DFT results

r2SCAN+U gives a (2$\bar{2}$1) slab of ZnNi$_9$O$_{10}$ (zinc nickel oxide) in P$\bar{1}$, triclinic an E$_{surf}$ of 1.10 J m⁻². DFT (r2SCAN) predicts that the (111) surface of half-Heusler MgCuBi in F-43m has an E$_{surf}$ of 0.89 J m⁻². DFT (r2SCAN) gives a (210) slab of orthorhombic barium disilicide an E$_{surf}$ of 0.48 J m⁻². DFT (r2SCAN) gives a (111) slab of InSn$_3$Te$_4$ (indium tin telluride) in P4/mmm, tetragonal an E$_{surf}$ of 0.22 J m⁻². DFT (r2SCAN) predicts that a (001) slab of YCo$_3$ intermetallic in Cmcm, orthorhombic has an E$_{surf}$ of 1.56 J m⁻². DFT (r2SCAN) gives a (310) slab of Gd$_3$Ni$_6$Ga$_2$ intermetallic in Im$\bar{3}$m, cubic an E$_{surf}$ of 1.56 J m⁻². DFT (r2SCAN) gives a (102) slab of stannite-type CuZn$_2$InS$_4$ an E$_{surf}$ of 0.56 J m⁻². DFT (r2SCAN) predicts that a (011) slab of PbCl2-type barium chloride has an E$_{surf}$ of 0.29 J m⁻².